{"compound": "chalcopyrite CuAlSe2", "space_group": "I-42d", "system": "+3% biaxial strain in the (100) plane, other dimensions held", "method": "GGA-PBEsol", "effective mass of electrons [m_e]": 0.09}
{"compound": "MnAl6Ge2", "space_group": "P-62m", "system": "in the unit cell of MnAl6Si2", "method": "HSE", "B0 [GPa]": 118}
{"compound": "AlBi2Se4", "space_group": "R-3m", "method": "LDA", "electronic density of states near the Fermi level (within about 0.2 eV) [states/eV per atom]": 0.328}
{"compound": "LiZrPdAl", "space_group": "P4_2/mmc", "method": "rMS-RPBEl", "electronic density of states near the Fermi level (within about 0.4 eV) [states/eV per atom]": 0.448, "relative energy E_rel (reference: F-43m ordering) [meV atom⁻¹]": 146.0}
{"compound": "Y6FeAs2", "space_group": "P-62m", "method": "r²SCAN", "remark": "doubtful", "mean atomic volume [Å3/atom]": 25}
{"compound": "ZrNi2As2", "space_group": "I4/mmm", "method": "r²SCAN", "E_form [eV per atom]": -0.6}
{"compound": "Ti3Co2Al3", "space_group": "P-62m", "method": "optB88-vdW", "electronic density of states near the Fermi level (within about 0.2 eV) [states/eV per atom]": 0.531}
{"compound": "CoI3", "space_group": "C2/m", "method": "r2SCAN+rVV10", "remark": "doubtful", "orientationally averaged effective hole mass (harmonic average) [m_e]": 1.284}